First-principles data

Crystal  Space group  System  Functional  Result
paraelectric Ta₂Bi₂SrO₉ (001)  I4/mmm, No. 139  terminated by 2 O, with Ta beneath, from the bulk band edges  DFT-r2SCAN  VBM depth below vacuum 6.8 eV
tetragonal Fe-Co compound Fe₇Co (100)  P4/mmm, No. 123  Fe₃Co-terminated, with 4 Fe beneath  DFT-r2SCAN  work function φ 4.9 eV